Simulation summary

compound; symmetry; system; method; result; measured
monoclinic FeY2LiO6; P21/c; -; r2SCAN+rVV10; "crystal density 5.36 g/cc; signed distance to the hull of all other phases (positive above) -61 meV atom⁻¹; E_coh 6.09 eV per atom"; -
tetragonal IrOs; P4/mmm; -; r²SCAN; "crystal density 22.48 g/cc; signed distance to the hull of all other phases (positive above) 68 meV atom⁻¹; E_coh 7.57 eV per atom; electronic density of states at the Fermi level N(EF) 0.78 per eV per atom"; -
cubic SnNiLi; F-43m; -; r2SCAN+rVV10; "crystal density 6.01 g/cc; signed distance to the hull of all other phases (positive above) 208 meV atom⁻¹; E_coh 3.46 eV per atom; electronic density of states at the Fermi level N(EF) 0.53 per eV per atom"; -
tetragonal Al2Ag6Ta; I4/mmm; -; r²SCAN; "crystal density 9.68 g/cc; signed distance to the hull of all other phases (positive above) 33 meV atom⁻¹; E_coh 3.67 eV per atom; electronic density of states at the Fermi level N(EF) 0.27 per eV per atom"; -
ilmenite sodium metaantimonate; R-3; non-spin-polarized; r²SCAN; "crystal density 4.95 g/cc; E_coh 4.19 eV per atom"; NaSbO3 (brizziite, R-3): density = 4.95 g/cm³ (calculated from X-ray cell)
orthorhombic Pt2TiMg; Pmmn; -; r²SCAN; "crystal density 12.40 g/cc; signed distance to the hull of all other phases (positive above) 32 meV atom⁻¹; E_coh 5.38 eV per atom; electronic density of states at the Fermi level N(EF) 0.43 per eV per atom"; -
YPd3S4; Pm-3n; -; r²SCAN; "crystal density 6.00 g/cc; signed distance to the hull of all other phases (positive above) 3 meV atom⁻¹; E_coh 4.58 eV per atom; electronic density of states at the Fermi level N(EF) 0.42 per eV per atom"; -
hexagonal Mo5Zr7C12; P-62m; -; r²SCAN; "crystal density 7.47 g/cc; signed distance to the hull of all other phases (positive above) 49 meV atom⁻¹; E_coh 7.24 eV per atom; electronic density of states at the Fermi level N(EF) 0.33 per eV per atom"; -
trigonal InNi6W; P-3m1; -; r²SCAN; "crystal density 11.21 g/cc; signed distance to the hull of all other phases (positive above) 62 meV atom⁻¹; E_coh 4.82 eV per atom; electronic density of states at the Fermi level N(EF) 0.56 per eV per atom"; -
monoclinic HfAu2CaO4; C2/c; -; r²SCAN; "crystal density 9.17 g/cc; signed distance to the hull of all other phases (positive above) 97 meV atom⁻¹; E_coh 5.59 eV per atom"; -
Pt3CuSn6; P-3m1; no spin; r²SCAN; "crystal density 10.46 g/cc; E_coh 4.29 eV per atom; electronic density of states at the Fermi level N(EF) 0.389 per eV per atom"; -
hexagonal Nb4HSe8; P63/mmc; -; r2SCAN+rVV10; "crystal density 6.20 g/cc; E_coh 4.90 eV per atom"; -
Rh7AsP3; R3m; -; r²SCAN; "crystal density 8.82 g/cc; signed distance to the hull of all other phases (positive above) 61 meV atom⁻¹; E_coh 5.38 eV per atom; electronic density of states at the Fermi level N(EF) 0.25 per eV per atom"; -
Nb5Ge3B; P63/mcm; -; r²SCAN; "crystal density 8.33 g/cc; signed distance to the hull of all other phases (positive above) -9 meV atom⁻¹; E_coh 6.19 eV per atom; electronic density of states at the Fermi level N(EF) 0.49 per eV per atom"; -
monoclinic Sn3O2F2; P21/m; -; r2SCAN+rVV10; "crystal density 5.89 g/cc; E_coh 4.38 eV per atom"; -
orthorhombic W17MnS36; Amm2; -; r2SCAN+rVV10; "crystal density 7.38 g/cc; signed distance to the hull of all other phases (positive above) 32 meV atom⁻¹; E_coh 5.64 eV per atom"; -
Re5Fe2Al3Sb2; I4mm; -; r²SCAN; "crystal density 11.53 g/cc; signed distance to the hull of all other phases (positive above) 173 meV atom⁻¹; E_coh 5.29 eV per atom; electronic density of states at the Fermi level N(EF) 0.45 per eV per atom"; -
hexagonal Zn2Ni; P-62m; -; r²SCAN; "crystal density 8.48 g/cc; signed distance to the hull of all other phases (positive above) 68 meV atom⁻¹; E_coh 2.68 eV per atom; electronic density of states at the Fermi level N(EF) 0.33 per eV per atom"; -
trigonal Al3SbTe2; P3m1; -; r2SCAN+rVV10; "crystal density 4.13 g/cc; signed distance to the hull of all other phases (positive above) 35 meV atom⁻¹; E_coh 3.51 eV per atom"; -
hexagonal SnBa3O; P63/mmc; -; r2SCAN+rVV10; "crystal density 5.63 g/cc; signed distance to the hull of all other phases (positive above) 29 meV atom⁻¹; E_coh 4.24 eV per atom"; -
triclinic Zr6Ge2Si9P; P-1; -; r²SCAN; "crystal density 5.25 g/cc; signed distance to the hull of all other phases (positive above) 57 meV atom⁻¹; E_coh 5.51 eV per atom; electronic density of states at the Fermi level N(EF) 0.20 per eV per atom"; -
monoclinic NiBaAs2O7; P21/c; -; r2SCAN+U; "crystal density 4.75 g/cc; signed distance to the hull of all other phases (positive above) 18 meV atom⁻¹"; -
CrVO4-type gallium orthophosphate; -; -; r²SCAN; "crystal density 4.43 g/cc; signed distance to the hull of all other phases (positive above) 29 meV atom⁻¹; E_coh 5.21 eV per atom"; GaPO4 (trigonal, P3121): density = 3.567 g/cm³
monoclinic Mo4Mn3MgO16; Cm; -; r2SCAN+U; "crystal density 4.05 g/cc; signed distance to the hull of all other phases (positive above) 15 meV atom⁻¹"; -